DFT results

1. tetragonal MgAgVO4 (magnesium silver vanadium oxide) (I-4): mBJ (remark: doubtful) hole conductivity effective mass (directional harmonic mean) 2.983 m0
2. trigonal CsLaPbF6 (cesium lanthanum lead fluoride) (P3): r²SCAN+rVV10 (remark: doubtful) hole conductivity effective mass (directional harmonic mean) 3.183 m0
3. tetragonal LiMg2AlO4 (lithium magnesium aluminum oxide) (I-42m): GGA-PBEsol (remark: doubtful) hole conductivity effective mass (directional harmonic mean) 3.552 m0
4. trigonal MgCdSnS3 (magnesium cadmium tin sulfide) (P3m1): r²SCAN+D3(BJ) hole conductivity effective mass (directional harmonic mean) 0.563 m0